DFT results

OH-terminated α-cristobalite SiO₂(101) bearing 4.9 single Si–OH groups per square nanometer, N atom (in C4H12N2Sn; bonded to 2 C and Sn) of the adsorbed product of the step O-Sn(NMe2)3* + H → O-Sn(NMe2)2* + HNMe2 (earlier: Sn(NMe2)4 binds at O-H and loses NMe2 as HNMe2), adsorption density 0.61 nm⁻² / r2SCAN+rVV10 (remark: the product may have lower forms) / r(N-C): 1.44 Å / r(N-Sn): 2.14 Å / perpendicular height above the outermost heavy atom of the adsorbate-free substrate: 2.4 Å